First-principles data

Q: What does optB88-vdW//rev-vdW-DF2 give for the dissociation of SiH2N(C(CH3)(NCH3))(CH3)* into Me-amd* and SiH2* on Ru(0001) (Me-amd: N,N'-dimethylacetamidinate) (remark: the same calculation in rev-vdW-DF2 missed its lab check)?
A: The transition-state energy relative to the adsorbed reactant is 0.33 eV.

Task: estimate the optB88-vdW//rev-vdW-DF2 result for the elementary step CH2NCH2* → CH2N* + CH2* on Si-terminated PtSi(011) (b < a < c setting) (remark: the same calculation in rev-vdW-DF2 missed its lab check).
Answer: transition-state energy relative to the adsorbed reactant 0.87 eV

Q: What does optB88-vdW//rev-vdW-DF2 give for the reaction AlH2Cl* → AlH2* + Cl* on Al/Co-terminated CoAl(110) (remark: the same calculation in rev-vdW-DF2 missed its lab check)?
A: The transition-state energy relative to the adsorbed reactant is 0.82 eV and the TS energy vs. gas-phase reactant is -2.52 eV.

Q: What does RPBE//rev-vdW-DF2 give for the reaction BH3* → BH2* + H* on Rh(111) precovered with 7.0 Cl per nm² (1.01 nm² cell)?
A: The transition-state energy relative to the adsorbed reactant is 0.02 eV, the reverse E_a relative to isolated adsorbed products is 0.30 eV and the difference in gas-referenced transition-state energy between the covered and clean surfaces (covered − clean) is 1.32 eV.

Q: What does r2SCAN+rVV10//rev-vdW-DF2 give for AlH2(CH3)* dissociation to AlH(CH3)* + H* on the (110) face of the γ phase of TiAl, Al-terminated (remark: the same calculation in rev-vdW-DF2 missed its lab check; the slab's lower magnetic state isn't used)?
A: The transition-state energy relative to the adsorbed reactant is 0.00 eV and the TS energy vs. gas-phase reactant is -2.29 eV.

Q: What does RPBE//rev-vdW-DF2 give for the reaction TiF3* → TiF2* + F* on Si-terminated C54-TiSi2(111) precovered with 8.8 Si per nm² (1.36 nm² cell)?
A: The transition-state energy relative to the adsorbed reactant is 0.58 eV, the reverse E_a relative to isolated adsorbed products is 0.56 eV and the difference in gas-referenced transition-state energy between the covered and clean surfaces (covered − clean) is 0.09 eV.

Task: estimate the RPBE//rev-vdW-DF2 result for the loss of Cl from Al(N(CH3)2)Cl* to form Al(N(CH3)2)* and Cl* on the mixed Al/Sc termination of Al3Sc(111).
Answer: transition-state energy relative to the adsorbed reactant 0.25 eV

Task: estimate the optB88-vdW//rev-vdW-DF2 result for the reaction AlH(Cp)* → Al(Cp)* + H* on Al-terminated θ-CuAl2(001) (remark: the same calculation in rev-vdW-DF2 missed its lab check).
Answer: transition-state energy relative to the adsorbed reactant 0.24 eV

Q: What does RPBE//rev-vdW-DF2 give for the reaction TiCpCl3* → Ti(cyclo[CCHCHCHCH])Cl3* + H* on Al-terminated Al3Ti(110)?
A: The transition-state energy relative to the adsorbed reactant is 1.69 eV and the TS energy vs. gas-phase reactant is 1.58 eV.

Q: What does optB88-vdW//rev-vdW-DF2 give for the reaction cyclo[C(CH3)(O)CHCHCHCH]* → CH3C(O)CHCHCHCH* on Ir(111) (remark: the same calculation in rev-vdW-DF2 missed its lab check)?
A: The transition-state energy relative to the adsorbed reactant is 0.75 eV.

Task: estimate the rev-vdW-DF2 result for the reaction Ni(tmeda)(C2H5)Cl* → Ni(tmeda)Cl* + C2H5* on Al/Ni-terminated NiAl(110) (tmeda: tetramethylethylenediamine) (remark: this method missed its lab check).
Answer: transition-state energy relative to the adsorbed reactant 0.92 eV

Task: estimate the r2SCAN+rVV10//rev-vdW-DF2 result for the surface dissociation step CCNH* + * → CCN* + H* on Ni/Si-terminated NiSi(111) (remark: the same calculation in rev-vdW-DF2 missed its lab check).
Answer: transition-state energy relative to the adsorbed reactant 1.47 eV

Q: What does RPBE//rev-vdW-DF2 give for loss of one I atom from adsorbed Al(C2H5)3I to the surface, forming Al(C2H5)3* and I*, on Al-terminated Al3Ta(110) (remark: only an estimate, as no saddle converged)?
A: The transition-state energy relative to the adsorbed reactant is 0.28 eV.

Q: What does rev-vdW-DF2 give for SiH2OC(CH3)(CHC(CH3)(O))* → acac* + SiH2* on Ni(111) (acac: acetylacetonate) (remark: this method missed its lab check; the saddle has no imaginary mode on a rigid slab)?
A: The transition-state energy relative to the adsorbed reactant is 0.61 eV.

Task: estimate the RPBE//rev-vdW-DF2 result for the reaction Hf(N(CH3)2)(NH3)* → Hf(HN(CH3)2)(NH2)* on Hf/N-terminated HfN(100) (remark: the program warned about an electronic state; further bonds break past the saddle).
Answer: transition-state energy relative to the adsorbed reactant 1.11 eV

Task: estimate the RPBE//rev-vdW-DF2 result for the ligand detachment step Al(N(CH3)2)(a) → Al(a) + N(CH3)2(a) on the W(110) slab.
Answer: transition-state energy relative to the adsorbed reactant 0.53 eV

Task: estimate the optB88-vdW//rev-vdW-DF2 result for the reaction N2* → 2 N* on Si-terminated HfSi(210) (axes b < c < a) (remark: the same calculation in rev-vdW-DF2 missed its lab check).
Answer: transition-state energy relative to the adsorbed reactant 0.76 eV and TS energy vs. gas-phase reactant 0.01 eV

Q: What does RPBE//rev-vdW-DF2 give for loss of one H atom from adsorbed CH3C(CH2)NH2 to the surface, forming CH2C(CH2)NH2* and H*, on Si-terminated NiSi2(111)?
A: The transition-state energy relative to the adsorbed reactant is 0.64 eV and the TS energy vs. gas-phase reactant is 0.29 eV.

Q: What does r2SCAN+rVV10//rev-vdW-DF2 give for Mo(OH)Cl3* → MoOCl3* + H* on Mo(110) (remark: the same calculation in rev-vdW-DF2 missed its lab check)?
A: The transition-state energy relative to the adsorbed reactant is 0.90 eV.

Task: estimate the rev-vdW-DF2 result for the reaction NbF* → Nb* + F* on Si-terminated NbSi2(10-12) (remark: this method missed its lab check; the saddle has no imaginary mode on a rigid slab; an earlier saddle may be higher; the top lies below the separated reactants or products).
Answer: transition-state energy relative to the adsorbed reactant 0.83 eV

Task: estimate the RPBE//rev-vdW-DF2 result for Al–amidinate cleavage on Al/Ir-terminated IrAl(110) (Al(N(CH3)2)2(Me-amd)* → Al(N(CH3)2)2* + Me-amd*) (Me-amd: N,N'-dimethylacetamidinate).
Answer: transition-state energy relative to the adsorbed reactant 0.63 eV and TS energy vs. gas-phase reactant 0.20 eV

Task: estimate the RPBE//rev-vdW-DF2 result for *SiHN(C(CH3)(NCH3))(CH3) → *SiN(C(CH3)(NCH3))(CH3) + *H on CoSi(100) (Co/Si-term.) (remark: the top lies below the separated reactants or products).
Answer: transition-state energy relative to the adsorbed reactant 0.06 eV

Q: What does RPBE//rev-vdW-DF2 give for (CH3)3CN* dissociation to CH3C(CH2)(CH3)N* + H* over ε-TaN(10-11) with N termination?
A: The transition-state energy relative to the adsorbed reactant is 1.22 eV.

Q: What does optB88-vdW//rev-vdW-DF2 give for loss of one H atom from adsorbed SiHBr2 to the surface, forming SiBr2* and H*, on Si-terminated Mo3Si(110) (remark: the same calculation in rev-vdW-DF2 missed its lab check)?
A: The transition-state energy relative to the adsorbed reactant is 0.53 eV.